Calculations on CuSbF5 in C2/c, #15 with r2SCAN+U+rVV10 yield a mean Bader charge (Cu) of 1.47 e, a mean Bader charge (Sb) of 2.26 e and a mean Bader charge (F) of -0.75 e.

Calculations on K6PuBr8 in R-3, #148 with r2SCAN+rVV10 yield a site moments (Pu) of 5.55 μB.